{"formula": "free-standing (001) slab of monoclinic (P21/c) ZrO₂ with 6 cation layers", "case": "2×1 cell, bare, doped with 1 Ca for Zr and 1 O vacancy per 54 Å² cell, dopants in the second cation layer", "xc": "LDA on r2SCAN+rVV10 geometries", "remark": "the same calculation in r2SCAN+rVV10 missed its lab check; includes a move of the O vacancy to the surface; the doped film is only metastable with the dopants in the middle", "segregation energy from the film's middle (negative if favorable) [eV per Ca]": -0.579}